First-principles data

The etch step HF(g) → F (on 1 Ga) + H (on 1 O) (HF splitting its H-F bond, starting over Ga and O) on amorphous InGaZnO4 with a surface OH concentration of 6.9 × 10¹⁴ cm⁻² (periodic surface cell, 1.16 nm² in area) was studied in r2SCAN+rVV10 (remark: one patch of a glass that a learned potential made; the surface is metastable, as it has a lower form), where its r(F-H) at the TS, bond broken equals 1.07 Å and its lower bound on the barrier's imaginary frequency along the reaction coordinate at the transition state equals 207 cm-1.
Within r2SCAN molecular dynamics, one impact of a neutral 25 eV Ar atom on bare Si0.5Ge0.5(100), with buckled dimers (p(2×2)) (incident along the normal, aimed at a point 0.1 Å from the highest atom, which is Ge, on a line that passes 0.09 Å from Ge at the top and 1.84 Å from Ge 1.7 Å below the top, slab at 0 K, depths below the host's highest atom, negative above it) (remark: one trajectory, not a mean) is found to have a projectile depth at 54.6 fs of -1.85 Å.
the rupture of the silicon–silicon bond in a Si(SiH3)F2-SiH3 cluster representing silicon by HO2⁻ in aqueous medium without loss of the oxygen–oxygen bond (with 3 extra explicit water molecules and 1 M etchant, via an associative route) was studied in DLPNO-CCSD(T)/CBS//B3LYP-D4 plus ωB97M-V/SMD solvation (remark: this method missed its lab check; rough, as its top isn't a saddle), where its effective activation Gibbs energy at 25 °C (maximum rise above the lowest preceding minimum, reactants and off-path minima included) equals 65.6 kJ mol⁻¹ and its lg(k/s⁻¹) per bond from Eyring theory at 25 °C and c(etchant) = 1 mol/L equals 1.3.
Within r2SCAN + T-matrix and Boltzmann transport, P on In's site in wurtzite InN (space group P63mc) (charge +2, no free-carrier scattering, 1e20 defects/cm³, averaged over directions) (remark: this method missed its lab check on dopants that give free carriers; the defect's scattering is probably a little low) is found to have a relative lowering of the 300 K lattice thermal conductivity of 53 % and a defect contribution to the thermal resistivity at 300 K of 9.7 m K/kW.
An O atom (in C7H9O2Si; bonded to H and Si; accepting an H bond from O) of the adsorbed product of the step O-SiPh(OMe)2* + H2O → O-SiPh(OH)(OMe)* + MeOH (earlier: SiPh(OMe)3 binds at O-H and loses OMe as MeOH) on SiO2 (amorphous, 4.1 surface OH per nm²) (surface concentration Γ = 0.69 nm⁻²) was studied in r2SCAN+rVV10 (remark: one small patch, and a learned potential made the glass; the surface is metastable, as it has a lower form; the product may have lower forms), where its interatomic distance between bonded O and H atoms equals 0.96 Å, its interatomic distance between bonded O and Si atoms equals 1.65 Å, its H···A contact length of the accepted hydrogen bond (D = O) equals 1.82 Å and its height relative to the topmost heavy atom of the surface before adsorption equals 1.0 Å.
polar orthorhombic (Pca21) Hf0.5Zr0.5O2 with Gd on 12.5% of the cation sites, Ce on 6.25% of the cation sites and compensating vacancies on 3.12% of the O sites (stress-free, one quasi-random Hf13Zr13Gd4Ce2O62 cell, uniform polarization reversal through the tetragonal structure) was studied in HSE06 on r2SCAN+rVV10 geometries (remark: not checked against measurements; the polar phase is strongly distorted; a more distorted form of the stress-free polar phase is lower; the reversed state isn't stable), where its barrier to reach the tetragonal phase equals 8.7 meV per formula unit.
Au_Si-Sb_Si in diamond cubic silicon (spin-polarized, total moment 2 μB at charge state 0 and 1 μB at charge state -1) was studied in DFT-HSE06 (remark: the spin is unsure; such values missed their lab check), where its PL band width W(0 K) for electron capture by the 0 state equals 0.10 eV and its emission FWHM at 0 K for hole capture in charge state -1 equals 0.11 eV.
MoF6 adsorbed on bare RuO2(110) (coverage 0.85 per nm², reacted: split into MoOF4 (with O from the surface, on Ru) and 2 × F (on Ru), 2 Mo-F bonds opened) was studied in vdW-DF2 (remark: the same calculation in r2SCAN+rVV10 missed its lab check; other products may be lower), where its E_ads for reactive adsorption from the gas phase (negative if exothermic) equals -2.17 eV.
Within DD-PBE0, self-trapped holes (a peroxide at charge +2) in amorphous In-Ga-Zn oxide (In:Ga:Zn = 1:1:2) (on atoms within a few Å of an O site at the top of the valence band, originally bonded to Zn at 1.93 Å, Zn at 1.97 Å, Zn at 1.98 Å, Zn at 2.04 Å) (remark: a learned potential made the glass; not checked against measurements, and a related check on crystals missed; a single hole may be bound too weakly; one site in one model) is found to have a (2+/+) defect level below the bottom of the conduction band of 1.60 eV, a donor ionization energy (+/0) of 2.74 eV, a (2+/+) defect level above the top of the valence band of 1.94 eV and a (+/0) defect level above the top of the valence band of 0.80 eV.
regular Ge-Ge bond near the GeO2/Ge(001) interface (1.1 Å into the Ge from interface 1, total charge 0, reaction: Ge-Ge + H2O → Ge-OH + H-Ge) was studied in DFT-HSE06 (remark: one path at one site in one model; not checked against measurements), where its forward energy barrier equals 2.74 eV, its reverse barrier equals 1.13 eV and its reaction energy (negative = exothermic) equals 1.61 eV.
Within DFT-PBEsol, aluminum substituted for nickel at the (101) twin boundary in MnP-structured NiSi (one segregated atom for every 1.01 nm² of boundary) (remark: not checked against measurements; the fracture surfaces are metastable) is found to have a change in Griffith work of interfacial separation per solute atom (Rice-Wang, negative if embrittling), solute at the energetically preferred site on either fracture surface of -0.64 eV.
Within DFT (LDA), polar orthorhombic (Pca21) ZrO2 with Ti on 9.38% of the cation sites (stress-free, one quasi-random Zr29Ti3O64 cell, uniform polarization reversal through the tetragonal structure) (remark: the same calculation in r2SCAN+rVV10 missed its lab check; real films switch at far lower fields) is found to have an intrinsic coercive field from the maximum slope of the switching path, forward of 8.7 MV/cm and an intrinsic switching field from the maximum slope of the energy path, backward of 9.9 MV/cm.
the gas-phase dissociative ionization e⁻ + ScCl2(SMe) → ScCl(SMe)⁺ + Cl + 2 e⁻ was studied in B2GP-PLYP-D3(BJ)//ωB97X-D3(BJ) (remark: not checked against measurements), where its thermodynamic threshold (T = 0 K) equals 11.78 eV.
Within DFT-HSE06, an O vacancy near the interface of amorphous Al2O3 on bixbyite In2O3(001) (0.0 Å into the bixbyite In2O3 from interface 1, at a site bonded to 1 Al + 2 In) (remark: one site in one model; one charge is only metastable; not converged with the cell's size; this method missed its lab check; includes rebonding) is found to have a vertical level above valence band of bixbyite In2O3 (charge +1 to +2) of 1.00 eV, a Franck-Condon shift in the final state of the +1 → +2 charge transition of 1.65 eV and a configuration coordinate displacement ΔQ for the +2/+1 transition of 8.4 amu^½ Å.
Within transition-state theory on ωB97M-V//r2SCAN+rVV10, bis(ethylcyclopentadienyl)ruthenium adsorbed on a full inhibitor layer of (dimethylamino)trimethylsilane (bound by SiMe3(NMe2) + H* → SiC3H9* + C2H7N; 3.0 per nm²) on monoclinic ZrO2(-111), hydroxylated (4.5 bridging OH per nm²) (in-plane cell area 1.33 nm², pressure of the gas 10 Pa) (remark: not checked against measurements; with estimated vibrations) is found to have a log10 θeq of the intact molecule at 250 °C, neglecting reactions of -8.5.
Within HSE06 on r2SCAN geometries, an In atom (bonded to 5 O; 3.68 Å from the defect) at an O vacancy holding two H (charge 0; as two H on metals; the missing O was bonded to 4 In; nearest metals In at 1.9 Å, In at 2.2 Å, In at 2.4 Å, In at 2.4 Å and Ga at 3.4 Å) in amorphous In-Ga-Zn oxide (In:Ga:Zn = 3:1:2) (remark: such values missed their lab check, which had only other elements; a learned potential made the glass) is found to have a quadrupole coupling constant C_Q of ¹¹⁵In of -91 MHz.
the gas-phase dissociative electron attachment e⁻ + MgCpBr → MgBr + Cp⁻ was studied in CCSD(T)//ωB97X-D3(BJ) (remark: not checked against measurements), where its thermodynamic threshold (T = 0 K) equals 1.85 eV.
gaseous MoCl5(NCO)⁻ (doublet, anion of: pentachloro(isocyanato)molybdenum) was studied in ωB97X-D3(BJ), where its shortest central atom–ligand distance d(Mo–Cl) equals 2.291 Å, its longest Mo–Cl distance from the central atom to a ligand equals 2.328 Å, its Mo–N interatomic distance equals 1.955 Å, its smallest Cl–Mo–Cl bond angle equals 90 °, its θ_max(Cl–Mo–Cl) equals 178 ° and its smallest Cl–Mo–N bond angle equals 88 °.
N_P in c-boron phosphide (neutral point defects, number density 1·10²⁰ cm⁻³) was studied in HSE06 (partly with r2SCAN force constants) + T-matrix and Boltzmann transport (remark: the same calculation in r2SCAN missed its lab check), where its average inverse relaxation time for phonon-defect scattering at 1.5 THz (mass term only) equals 0.0098 ns⁻¹, its average inverse relaxation time for phonon-defect scattering at 2 THz (mass term only) equals 0.031 ns⁻¹, its average inverse relaxation time for phonon-defect scattering at 3 THz (mass term only) equals 0.16 ns⁻¹, its average inverse relaxation time for phonon-defect scattering at 4 THz (mass term only) equals 0.51 ns⁻¹, its average inverse relaxation time for phonon-defect scattering at 6 THz (mass term only) equals 3.0 ns⁻¹ and its average inverse relaxation time for phonon-defect scattering at 8 THz (mass term only) equals 14 ns⁻¹.
Ir single atom on free-standing 1L h-BN with a four-atom vacancy cluster (one N plus three neighbours) terminated by 6 H, one per rim atom was studied in r2SCAN+rVV10 (remark: this method missed its lab check), where its energy at the top of the pass-through barrier, relative to the atom far from the sheet equals -0.40 eV, its transition-state energy for passing through the sheet, relative to bulk Ir equals 7.18 eV and its energy at the top of the pass-through path measured from the adatom state on the pristine monolayer equals 0.66 eV.
the Be + Fe system (two neutral atoms in free space) (lowest-energy spin-unrestricted solution found) was studied in scalar-relativistic r2SCAN, where its difference between the numbers of majority- and minority-spin electrons at 0.8 Å equals 2, its difference between the numbers of majority- and minority-spin electrons at 0.9 Å equals 2, its difference between the numbers of majority- and minority-spin electrons at 1 Å equals 2, its difference between the numbers of majority- and minority-spin electrons at 1.1 Å equals 2, its difference between the numbers of majority- and minority-spin electrons at 1.2 Å equals 2 and its difference between the numbers of majority- and minority-spin electrons at 1.8 Å equals 4.
Within DFT-PBEsol, CsCl-type LuMg (DFT-r2SCAN optimised crystal structure) is found to have an average Fermi velocity of 4.63 ×10⁵ m/s.
a free-standing (001)-cut slab of Pbca TiO2 (brookite) containing 6 layers of metal atoms (indexed with a = 9.2 Å, b = 5.4 Å, c = 5.1 Å, 2 × (O → 2 F) per 50 Å² surface cell on each side) was studied in one-shot HSE06 on r2SCAN+rVV10 orbitals and geometries (remark: not checked against measurements; one-shot gaps come out too wide in this compound; the k-mesh can miss a band edge), where its electron affinity of the surface with the higher vacuum level equals 4.65 eV, its EEA on the low-vacuum-level side of the slab equals 4.39 eV and its calculated band gap Eg (counting any surface states) equals 4.3 eV.
the aqueous cleavage of the Si-N bond of Si(NH2)2(OH)-NHSiH3 (a cluster model of silicon nitride) by F⁻ with NH4⁺ (3 further explicit waters, etchant at 1 mol/L, its parts already together, associative path) was studied in LC-ωPBE-D3(BJ)/SMD//B3LYP-D4 (remark: this method missed its lab check), where its ΔG of the reactant complex vs. separated reactants (25 °C) equals 12.7 kJ mol⁻¹, its Gibbs energy of activation Δ‡G for TS1 measured from the isolated reactants (formation of the Si-F bond, 25 °C) equals 46.3 kJ mol⁻¹, its free-energy difference at 25 °C (first intermediate, an adduct, minus separated reactants) equals 33.9 kJ mol⁻¹, its Gibbs free energy of the second intermediate (adduct) relative to the separated reactants at 25 °C equals -12.6 kJ mol⁻¹, its free energy of adduct intermediate IM3 with respect to the isolated reactants at 25 °C equals 9.4 kJ mol⁻¹ and its ΔG(TS4) vs. separated reactants (H transfer, 25 °C) equals 36.6 kJ mol⁻¹.